Computed values

When Ag1 Au1 Mg1 Pt1 [P2/m] is calculated with DFT-r2SCAN, the E_mix (ref. PtAuAg2 and PtAuMg2, both R-3m) is -47.26 meV per atom.